{"formula": "a shorted capacitor of wurtzite Al0.67Sc0.33N (0001) between Ti-ended TiB2(0001) electrodes", "case": "8 cation planes thick, ordered alloy with zigzag chains of the rarer cation, AlB2-type TiB2 strained to fit the film, abrupt single-domain model", "xc": "PBEsol on r2SCAN+rVV10 geometries", "remark": "the same calculation in HSE06 missed its lab check; the electrode is strained by up to 6.8%; sensitive to spin", "Φ_n (P pointing away from the interface) [eV]": 0.42, "E_C − E_F at the interface that the polarisation points towards [eV]": 1.44, "E_F − E_V at the interface that the polarisation points away from [eV]": 2.52, "hole injection barrier at the electrode to which the polarization points [eV]": 1.50}
{"formula": "dissociative electron attachment to gas-phase H₂NCH₂CH₂NH₂ yielding H⁻ and NH₂CHCH₂NH₂", "case": "parent molecule: ethylenediamine", "xc": "r2SCAN-D4//ωB97X-D3(BJ)", "remark": "not checked against measurements", "thermochemical threshold at 0 K [eV]": 2.92}
{"formula": "bare NiSi (010) substrate (Pnma axes, b < a, c)", "case": "C atom (in C4H10AlO; bonded to 3 H and Al) of reacted AlMe2(OiPr) (split into C4H10AlO (on Ni and Si) and CH3 (on Si)), coverage 0.44 per nm²", "xc": "r2SCAN ΔSCF on r2SCAN+rVV10 geometries", "remark": "its lab check passed, but had no case like this; the thin slab distorts; the surface is metastable, as it has a lower form; other products may be lower", "C 1s XPS peak position on a Fermi-referenced binding-energy scale calibrated with one measured line [eV]": 283.31}
{"formula": "an isolated pair of neutral Br and In atoms", "case": "lowest electronic state found, relative to the separate atoms", "xc": "scalar-relativistic CCSD(T)", "remark": "not checked against measurements", "pair interaction energy at an interatomic distance of 1 Å [eV]": 197.8, "pair interaction energy at an interatomic distance of 1.1 Å [eV]": 125.7, "pair interaction energy at an interatomic distance of 1.2 Å [eV]": 81.57, "pair interaction energy at an interatomic distance of 1.3 Å [eV]": 53.47, "pair interaction energy at an interatomic distance of 1.4 Å [eV]": 34.91, "pair interaction energy at an interatomic distance of 1.5 Å [eV]": 22.33}
{"formula": "Si dangling bond, Si_3 backbonds, near the SiO₂/Si₀.₇₅Ge₀.₂₅(001) interface with Si₀.₇₅Ge₀.₂₅ pseudomorphic to Si", "case": "0.8 Å into the Si0.75Ge0.25 from interface 2, total charge +1, reaction: Si-H + H in a bond of the channel → bare Si + H2", "xc": "r²SCAN", "remark": "one path at one site in one model; the reactants have a lower arrangement; the same calculation in HSE06 missed its lab check", "E_TS − E_IS [eV]": 0.84, "reaction energy [eV]": 0.50}
{"formula": "amorphous In-Ga-O with In:Ga = 1:1", "case": "Ga atom (bonded to 4 O; 2.63 Å from the defect) at an O vacancy holding one H (charge -1; as H on metal; the missing O was bonded to 3 In; nearest metals In at 1.7 Å, In at 1.9 Å, In at 2.4 Å, Ga at 3.4 Å and In at 3.4 Å)", "xc": "r²SCAN", "remark": "not checked against measurements; a learned potential made the glass; metals trap two of the electrons, and in HSE06 such forms are almost never as stable as charge +1; without the cell's charged background, about 0.2 eV higher per unit of positive charge; with the core hole its sign may differ", "Ga 1s binding energy shift without final-state effects, relative to the Ga average in the defect-free film [eV]": -0.02, "change in the atom's initial-state Ga 1s binding energy on introducing the defect [eV]": -0.04}
{"formula": "hydroxylated β-Ga2O3(010), with 5.8 terminal OH and 5.8 bridging OH per nm²", "case": "reaction O-H* + Sn(tBu)(NMe2)3 → O-Sn(tBu)(NMe2)2* + HNMe2 (first ligand exchange), 1.37 nm² cell", "xc": "rev-vdW-DF2//r2SCAN+rVV10", "remark": "not checked against measurements; includes a rearrangement after desorption; other bonds change too", "product desorption energy [eV]": 0.02}
{"formula": "layered hexagonal (held flat) Al0.67Sc0.33N with B on 16.7% of the cation sites", "case": "clamped to the wurtzite phase's (0001) plane at -2% biaxial strain, one quasi-random Al24Sc16B8N48 cell", "xc": "r2SCAN+rVV10", "cell volume normalised by the number of cation sites [Å^3]": 21.04, "c/a ratio": 1.549, "mean biaxial stress (tension positive) [GPa]": -14.2}
{"formula": "amorphous In-Ga-Zn oxide (In:Ga:Zn = 3:1:2)", "case": "In atom (bonded to 6 O; to 5 O without the defect; 3.78 Å from the defect) at an O vacancy (charge 0; the missing O was bonded to 1 In, 1 Ga and 2 Zn; nearest metals Ga at 1.7 Å, Zn at 1.8 Å, Zn at 1.9 Å, In at 2.6 Å and Ga at 3.3 Å)", "xc": "LAK on r2SCAN geometries", "remark": "such values missed their lab check, which had only other elements; a learned potential made the glass", "¹¹⁵In nuclear quadrupole coupling constant (C_Q) [MHz]": 262}
{"formula": "BaZrO₃", "sg": "I4/mcm", "xc": "PBEsol", "remark": "its symmetry isn't settled", "static dielectric constant κ (at 0 K)": 56}
{"formula": "thermal-mode ALD of MoSi₂, step 1 MoOCl₄, step 2 SiH₃CH₃, on the Si-terminated tetragonal MoSi₂(112) growth surface", "case": "doses: 10 Pa for 2 s then 100 Pa for 10 s, with 5 s purges", "xc": "a mean-field microkinetic model on RPBE//rev-vdW-DF2 (worse than guessing on published processes)", "remark": "this model missed its lab check; some by-products' volatility is assumed; saturation is unsure, as dense layers rebuild the surface; etching; that may be false, as this functional puts deposition too far uphill; the amount may depend on the film's assumed reach; etching may be this functional's error", "net growth per cycle (GPC) of Mo at 300 °C [atoms/nm²]": -5.0, "net growth per cycle (GPC) of Si at 300 °C [atoms/nm²]": -10, "net growth per cycle (GPC) of Mo at 400 °C [atoms/nm²]": -5.0, "net growth per cycle (GPC) of Si at 400 °C [atoms/nm²]": -10}
{"formula": "rutile TiO2 with 1 Be for Ti and 2 Sb for Ti in 8 formula units", "case": "lowest arrangement found, stress-free, space group P1, the ideal rutile cell's axes a ≤ b", "xc": "r2SCAN+rVV10", "remark": "not checked against measurements; the rutile cell is partly reconstructed; undoped rutile TiO2 comes out much too soft; includes local shifts around the defects", "mean Ti polar displacement along the a axis [Å]": 0.066, "average polar displacement of Ti along b [Å]": 0.051, "mean polar off-centring of titanium along the c axis [Å]": 0.058}
{"formula": "one Si solute atom at a substitutional site 4.0 Å under the FM Ni(111) surface", "xc": "rev-vdW-DF2", "vertical position of Si above the clean surface's outermost atoms [Å]": -4.00, "Si displacement from the ideal lattice site [Å]": 0.01, "distance from the silicon atom to its nearest nickel neighbor [Å]": 2.46, "Bader effective charge of Si [e]": 0.47, "change in the slab's magnetic moment [μB]": -2.6, "greatest distance moved by a host atom [Å]": 0.02}
{"formula": "interstitial C at the asymmetric 31° grain boundary (-5 -3 4)/(-3 2 1) in θ-CuAl2", "case": "site ranked 68 of 95 from the most stable by a learned potential, 0.91 solute atoms per nm²", "xc": "RPBE", "remark": "not checked against measurements; it moved off that site as it relaxed", "E_seg (vs. most stable site in bulk CuAl₂, negative = bound) [eV]": -0.12}
{"formula": "an isolated pair of neutral Cl and Se atoms", "case": "lowest electronic state found, head-on collision, by centre-of-mass energy", "xc": "scalar-relativistic r2SCAN", "remark": "not checked against measurements", "distance of closest approach at 1000 eV [Å]": 0.521, "distance of closest approach at 3000 eV [Å]": 0.3462}
{"formula": "W₅Si₃", "sg": "I4/mcm", "case": "randomly distributed Si vacancies, 6.2 per 100 lattice sites, or 17% of the Si sites", "xc": "PBEsol", "typical nearest-neighbour Si–Si separation [Å]": 3.27, "typical shortest Si–W distance for each Si atom [Å]": 2.50, "typical nearest-neighbour W–W separation [Å]": 2.69}
{"formula": "oxygen vacancy with incorporated hydrogen near the interface between amorphous Al₂O₃ and the amorphous InGaZnO₄ beneath it", "case": "0.2 Å into the amorphous InGaZnO4 from interface 1", "xc": "r²SCAN", "remark": "one site in one model; a lower structure may be missing; the passivant doesn't stay bonded at the defect; its depth differs with its charge; not checked against measurements", "E_b(H) at constant q = +2 (vs. free H atom, E_b > 0 means bound) [eV]": 1.63, "energy gain on capture of a free H atom (positive if bound), Fermi level at the a-InGaZnO₄ valence band maximum [eV]": 4.54, "binding energy of H relative to a free H atom (positive if bound), Fermi level at midgap of amorphous InGaZnO₄ [eV]": 3.78, "energy gain on capture of a free H atom (positive if bound), Fermi level at the a-InGaZnO₄ conduction band minimum [eV]": 3.03}
{"formula": "surface step CH₂CHCHCH₂* + O* → CH₂CHCCH₂* + OH* on the (110) face of molybdenum", "xc": "rev-vdW-DF2", "d_TS(C-H), breaking bond [Å]": 1.59, "H–O distance in the transition state, forming bond [Å]": 1.28, "rigid-slab imaginary frequency at the first-order saddle point, given as a positive number [1/cm]": 1554, "net Bader charge of the adsorbate at the transition state [e]": -2.03, "zero-point vibrational energy correction to the forward reaction barrier [eV]": -0.12}
{"formula": "wurtzite ZnO", "sg": "P63mc", "xc": "rev-vdW-DF2", "remark": "has imaginary modes", "nearest-neighbour O-O distance [Å]": 3.236, "shortest oxygen-zinc distance [Å]": 1.987, "nearest-neighbour Zn-Zn distance [Å]": 3.236}
{"formula": "monoclinic HfO₂", "case": "Ti_Hf-V_O associate, charge -2, spin 1, on the O site with 4 Hf at a mean 2.20 Å, about C1 symmetry, nucleus: Hf with 7 O at 2.08 to 2.27 Å, 3.39 Å from the atom with the most spin", "xc": "DD-PBE0 on HSE06 geometries", "net spin within the atom's Voronoi cell [electrons]": 0.006}
{"formula": "gas-phase reaction GeCl2(OiPr)2 → GeCl(OiPr)2 + Cl", "xc": "a collision-limit estimate on ωB97M(2)//PBE0-D3(BJ)", "remark": "not checked against measurements", "upper-bound log10 k(p→∞) at 200 °C, with k in s⁻¹": -26.1, "upper-bound log10 k(p→∞) at 300 °C, with k in s⁻¹": -18.5, "upper-bound log10 k(p→∞) at 400 °C, with k in s⁻¹": -13.2}
{"formula": "reaction Ru(acac)2(CO)2* → Ru(acac)(CO)2* + acac* on Ru(0001) precovered with 5.7 NH per nm²", "case": "1.59 nm² cell, acac: acetylacetonate", "xc": "harmonic transition-state theory on rev-vdW-DF2", "remark": "this method missed its lab check on clean surfaces' barriers; DFT didn't follow the whole path; may be too fast, as any rise to the separated fragments isn't counted", "decadic logarithm of the forward rate coefficient in s⁻¹ at 200 °C": 6.0, "decadic logarithm of the forward rate coefficient in s⁻¹ at 300 °C": 7.4, "decadic logarithm of the forward rate coefficient in s⁻¹ at 400 °C": 8.5}
{"formula": "Si₀.₅Ge₀.₅(100)-(2×1):F (one F per dimer atom)", "case": "etch step (*GeF)(*Si)2SiF + HF(g) → (*GeF)(*Si)SiF2 + *SiH (HF breaking the Si-Si back bond), at the Si that starts bonded to F at 1.60, Si at 2.35, Si at 2.36 and Ge at 2.47 Å, whose 2.36 Å bond breaks, 1.22 nm² cell", "xc": "RPBE//r2SCAN+rVV10", "remark": "not checked against measurements; one random arrangement of the alloy", "E_ads of the reactant (negative if bound) [eV]": -0.13, "E(product) − E(separated reactants) [eV]": -0.39}
{"formula": "gaseous SiH2(CO)⁺", "case": "doublet, cation of: carbonyldihydridosilicon", "xc": "ωB97X-D3(BJ)", "Hirshfeld partial charge on silicon [e]": 0.58, "partial charge per H atom (Hirshfeld) [e]": 0.02, "net Hirshfeld charge on coordinated CO [e]": 0.37, "integrated spin density on the Si atom (Hirshfeld partitioning)": 0.75, "Hirshfeld ρ_s per H atom": 0.04, "Hirshfeld spin population of the CO ligand": 0.16}